Calculated properties

crystal  symmetry  system  theory  remark  result
orthorhombic barium iridium oxide (BaIrO$_{2}$)  Cmcm  -  DFT (LDA)  -  density of states within about 0.2 eV of the Fermi energy 0.410 states/eV per atom
Mg2YSnN  P4/mmm  -  DFT-r2SCAN  -  density of states within about 0.2 eV of the Fermi energy 0.074 states/eV per atom; isotropic shear modulus μ (Hill approximation) 69.60 GPa; VRH Young's modulus 165.6 GPa; C$_{11}$ 147.9 GPa; C$_{12}$ 70.54 GPa; C$_{13}$ 39.04 GPa
orthorhombic Ni-Ag compound Ni$_{5}$Ag$_{3}$  Cmmm  on the lattice of Pd5Ag3  DFT-r2SCAN  doubtful: the run may have ended in a false, metastable or unconverged electronic or spin state  density of states within about 0.2 eV of the Fermi energy 1.113 states/eV per atom; highest spin magnetic moment among all atomic sites 0.779 Bohr magnetons
hexagonal Ti$_{5}$C$_{2}$N$_{3}$  P$\bar{6}$m2  -  OFR2  -  density of states within about 0.2 eV of the Fermi energy 0.800 states/eV per atom
orthorhombic Hf-Ta-Sn compound Hf$_{2}$TaSn  Cmcm  -  r2SCAN+SOC  -  density of states within about 0.2 eV of the Fermi energy 0.703 states/eV per atom
cubic V-W compound V$_{3}$W$_{5}$  Im$\bar{3}$m  -  optB88-vdW  -  density of states within about 0.2 eV of the Fermi energy 0.547 states/eV per atom
tetragonal Ti-Nb-Au compound Ti$_{2}$NbAu  P4/mmm  -  DFT-PBEsol  -  density of states within about 0.2 eV of the Fermi energy 1.083 states/eV per atom; mean Fermi speed 3.198 10⁵ m/s; isotropic shear modulus μ (Hill approximation) 49.43 GPa; VRH Young's modulus 134.0 GPa; C$_{11}$ 194.0 GPa; C$_{12}$ 151.7 GPa
1T-zirconium ditelluride  P$\bar{3}$m1  +3% uniaxial strain along [1-100]  rVV10  -  density of states within about 0.2 eV of the Fermi energy 0.303 states/eV per atom; mean Fermi speed 3.863 10⁵ m/s; E(ε) − E(0) 5.019 meV/atom; uniaxial tensile stress (negative in compression) 1.758 GPa